Computed values

With r2SCAN meta-GGA, we obtain for an O atom (bonded to 1 In and 2 Ga; 2.98 Å from the defect) at an O vacancy (charge +2; the missing O was bonded to 1 In, 1 Ga and 2 Zn; nearest metals Zn at 2.1 Å, In at 2.2 Å, Zn at 2.3 Å, Ga at 2.6 Å and Ga at 3.6 Å) in amorphous InGaZnO4 quenched at 3 K/ps (remark: such values missed their lab check; a learned potential made the glass; includes a lasting rearrangement of the glass) a ¹⁷O QCC (C_Q) of 5.89 MHz and a quadrupole asymmetry parameter η of 0.63.